Computed values

amorphous In-Zn oxide (In:Zn = 1:2), O atom (bonded to 2 In and 1 Zn; 3.51 Å from the defect) at an O vacancy (charge +2; the missing O was bonded to 4 In; nearest metals In at 2.4 Å, In at 2.4 Å, In at 2.5 Å, In at 2.7 Å and Zn at 3.0 Å) by HSE06 on r²SCAN geometries (remark: such values missed their lab check; a learned potential made the glass; the structure isn't a minimum in HSE06) -> oxygen-17 quadrupolar coupling C_Q 3.56 MHz
InGaZnO4 (amorphous), O atom (bonded to 2 Ga and 1 Zn; 3.70 Å from the defect) at interstitial H (charge +1; as a hydroxyl; nearest metals In at 2.4 Å, Zn at 2.5 Å, Zn at 2.6 Å, In at 2.6 Å and Ga at 2.7 Å) by LAK on r²SCAN geometries (remark: such values missed their lab check; a learned potential made the glass) -> oxygen-17 quadrupolar coupling C_Q 3.79 MHz
amorphous In-Ga-Zn oxide (In:Ga:Zn = 1:3:2), O atom (bonded to 1 In, 1 Ga and 1 Zn; 2.92 Å from the defect) at an O vacancy holding one H (charge +1; as H on metal; the missing O was bonded to 2 In, 1 Ga and 1 Zn; nearest metals Ga at 1.7 Å, In at 2.1 Å, In at 2.6 Å, Zn at 2.6 Å and Ga at 3.7 Å) by HSE06 on r²SCAN geometries (remark: such values missed their lab check; a learned potential made the glass) -> oxygen-17 quadrupolar coupling C_Q 5.12 MHz
amorphous oxide with a metal composition of In:Ga:Zn = 2:1:1, O atom (bonded to 4 In; to 2 In and 1 Ga without the defect; 2.58 Å from the defect) at interstitial H (charge -1; as H on metal; nearest metals Ga at 1.5 Å, In at 2.3 Å, In at 2.9 Å, In at 3.1 Å and In at 3.3 Å) by HSE06 on r²SCAN geometries (remark: such values missed their lab check; a learned potential made the glass; usually not the lowest form at this charge; includes a lasting rearrangement of the glass) -> oxygen-17 quadrupolar coupling C_Q 2.02 MHz
amorphous In-Ga-Zn oxide (In:Ga:Zn = 4:1:1), O atom (bonded to 2 In and 1 Ga; 2.55 Å from the defect) at an O vacancy holding two H (charge 0; as two H on metals; the missing O was bonded to 3 In and 1 Ga; nearest metals In at 2.2 Å, In at 2.2 Å, In at 2.2 Å, Ga at 2.3 Å and In at 3.1 Å) by r2SCAN (remark: such values missed their lab check; a learned potential made the glass) -> oxygen-17 quadrupolar coupling C_Q 5.46 MHz, electric field gradient asymmetry parameter 0.46
In2O3 (amorphous), O atom (bonded to 4 In at 2.09 to 2.36 Å), quenched sample no. 1, free of defects by LAK on r²SCAN geometries (remark: such values missed their lab check; a learned potential made the glass) -> oxygen-17 quadrupolar coupling C_Q -1.95 MHz
amorphous oxide with a metal composition of In:Ga:Zn = 4:2:3, O atom (of a hydroxyl; neighbours Zn at 1.98 Å (which has 4 O), In at 2.17 Å (5 O), In at 2.58 Å (5 O); H at 0.982 Å; 0.98 Å from the defect) at interstitial H (charge +1; as a hydroxyl; nearest metals Zn at 2.5 Å, In at 2.6 Å, In at 2.9 Å, In at 3.1 Å and Ga at 3.2 Å) by LAK on r²SCAN geometries (remark: such values missed their lab check; a learned potential made the glass; the sign means little, as η is near 1) -> oxygen-17 quadrupolar coupling C_Q -5.97 MHz, electric field gradient asymmetry parameter 0.91
amorphous oxide with a metal composition of In:Ga:Zn = 1:2:1, O atom (bonded to 1 In, 1 Ga and 2 Zn; 3.08 Å from the defect) at interstitial H (charge -1; as H on metal; nearest metals Zn at 1.6 Å, In at 1.9 Å, Ga at 2.8 Å, In at 2.9 Å and In at 2.9 Å) by HSE06 on r²SCAN geometries (remark: such values missed their lab check; a learned potential made the glass; usually not the lowest form at this charge) -> oxygen-17 quadrupolar coupling C_Q -2.92 MHz
amorphous oxide with a metal composition of In:Ga:Zn = 3:1:2, O atom (bonded to 2 In and 1 Ga; to 3 In and 1 Ga without the defect; 2.89 Å from the defect) at interstitial H (charge +1; as a hydroxyl; nearest metals In at 2.6 Å, In at 2.7 Å, Ga at 2.9 Å, In at 3.0 Å and Ga at 3.1 Å) by HSE06 on r²SCAN geometries (remark: such values missed their lab check; a learned potential made the glass) -> oxygen-17 quadrupolar coupling C_Q -4.29 MHz
amorphous InZnO_x (In/Zn = 1/5), O atom (neighbours Zn at 2.01 Å (which has 4 O), Zn at 2.02 Å (4 O), In at 2.07 Å (4 O), Zn at 2.13 Å (5 O); 2.55 Å from the defect) at an O vacancy (charge 0; the missing O was bonded to 3 In and 2 Zn; nearest metals In at 1.5 Å, Zn at 2.2 Å, Zn at 2.3 Å, In at 2.6 Å and In at 2.6 Å) by r2SCAN (remark: such values missed their lab check; a learned potential made the glass; the sign means little, as η is near 1) -> oxygen-17 quadrupolar coupling C_Q -2.49 MHz, electric field gradient asymmetry parameter 0.99
amorphous oxide with a metal composition of In:Ga:Zn = 2:3:1, O atom (bonded to 1 In and 2 Ga; 3.01 Å from the defect) at an O vacancy (charge +2; the missing O was bonded to 1 In and 2 Ga; nearest metals In at 2.1 Å, Ga at 2.3 Å, Ga at 2.5 Å, Ga at 2.6 Å and Ga at 3.5 Å) by LAK on r²SCAN geometries (remark: such values missed their lab check; a learned potential made the glass) -> oxygen-17 quadrupolar coupling C_Q -4.02 MHz
amorphous oxide with a metal composition of In:Ga:Zn = 5:1:3, O atom (bonded to 2 In and 2 Zn; to 3 In and 2 Zn without the defect; 2.88 Å from the defect) at an O vacancy holding one H (charge -1; as H on metal; the missing O was bonded to 3 In and 1 Zn; nearest metals In at 1.9 Å, Zn at 2.3 Å, In at 2.3 Å, In at 2.5 Å and In at 3.7 Å) by r2SCAN (remark: such values missed their lab check; a learned potential made the glass; it may ionize in a larger cell; metals trap two of the electrons, and in HSE06 such forms are almost never as stable as charge +1) -> oxygen-17 quadrupolar coupling C_Q 4.91 MHz, electric field gradient asymmetry parameter 0.49
amorphous oxide with a metal composition of In:Ga:Zn = 1:3:6, O atom (bonded to 2 Ga and 1 Zn; 3.95 Å from the defect) at an O vacancy holding two H (charge +2; as one H on metal and a hydroxyl; the missing O was bonded to 1 Ga and 3 Zn; nearest metals Ga at 1.8 Å, Zn at 2.1 Å, Zn at 2.3 Å, Zn at 2.8 Å and Zn at 3.3 Å) by HSE06 on r²SCAN geometries (remark: such values missed their lab check; a learned potential made the glass; the structure isn't a minimum in HSE06) -> oxygen-17 quadrupolar coupling C_Q 5.21 MHz
Ga2O3 (amorphous), O atom (bonded to 3 Ga at 1.88 to 1.96 Å), quenched sample no. 3, free of defects by LAK on r²SCAN geometries (remark: such values missed their lab check; a learned potential made the glass) -> oxygen-17 quadrupolar coupling C_Q 5.71 MHz
amorphous In-Ga oxide (In:Ga = 1:1), O atom (bonded to 1 In and 2 Ga; 3.63 Å from the defect) at interstitial H (charge -1; as H on metal; nearest metals In at 1.8 Å, Ga at 2.7 Å, In at 2.8 Å, Ga at 2.9 Å and Ga at 3.1 Å) by r2SCAN (remark: such values missed their lab check; a learned potential made the glass; usually not the lowest form at this charge) -> oxygen-17 quadrupolar coupling C_Q 5.20 MHz, electric field gradient asymmetry parameter 0.48
amorphous GaZnO_x (Ga/Zn = 5/1), O atom (bonded to 4 Ga at 1.89 to 2.12 Å), quenched sample no. 2, free of defects by LAK on r²SCAN geometries (remark: such values missed their lab check; a learned potential made the glass) -> oxygen-17 quadrupolar coupling C_Q 2.09 MHz
amorphous InZnO_x (In/Zn = 1/1), O atom (bonded to 2 In and 1 Zn; 2.01 Å from the defect) at an O vacancy (charge +2; the missing O was bonded to 3 In; nearest metals In at 1.9 Å, In at 2.1 Å, In at 2.6 Å, Zn at 2.9 Å and Zn at 3.3 Å) by LAK on r²SCAN geometries (remark: such values missed their lab check; a learned potential made the glass) -> oxygen-17 quadrupolar coupling C_Q 5.92 MHz
amorphous In-Ga-Zn oxide (In:Ga:Zn = 1:1:2), O atom (bonded to 4 Zn at 1.86 to 2.18 Å), defect-free, quenched sample 6 by r²SCAN with semicore states (remark: such values missed their lab check; a learned potential made the glass) -> oxygen-17 quadrupolar coupling C_Q -1.89 MHz
amorphous InGaO_x (In/Ga = 1/5), O atom (bonded to 1 In and 2 Ga at 1.85 to 2.42 Å), quenched sample no. 1, free of defects by HSE06 on r²SCAN geometries (remark: such values missed their lab check; a learned potential made the glass; the sign means little, as η is near 1) -> oxygen-17 quadrupolar coupling C_Q -3.56 MHz
amorphous InZnO_x (In/Zn = 1/3), O atom (bonded to 3 In and 1 Zn at 2.04 to 2.26 Å), quenched sample no. 4, free of defects by r²SCAN with semicore states (remark: such values missed their lab check; a learned potential made the glass) -> oxygen-17 quadrupolar coupling C_Q 2.48 MHz
amorphous InGaO_x (In/Ga = 3/1), O atom (bonded to 4 In at 2.08 to 2.65 Å), quenched sample no. 1, free of defects by LAK on r²SCAN geometries (remark: such values missed their lab check; a learned potential made the glass) -> oxygen-17 quadrupolar coupling C_Q 2.67 MHz
amorphous oxide with a metal composition of In:Ga:Zn = 2:2:1, O atom (bonded to 2 In and 2 Zn; 3.15 Å from the defect) at interstitial H (charge -1; as H on metal; nearest metals In at 1.9 Å, In at 1.9 Å, Zn at 3.0 Å, Ga at 3.3 Å and In at 3.4 Å) by r2SCAN (remark: such values missed their lab check; a learned potential made the glass; usually not the lowest form at this charge) -> oxygen-17 quadrupolar coupling C_Q 2.86 MHz, electric field gradient asymmetry parameter 0.07
amorphous oxide with a metal composition of In:Ga:Zn = 10:1:1, O atom (bonded to 2 In and 1 Zn at 1.90 to 2.12 Å), quenched sample no. 1, free of defects by r²SCAN with semicore states (remark: such values missed their lab check; a learned potential made the glass) -> oxygen-17 quadrupolar coupling C_Q -4.01 MHz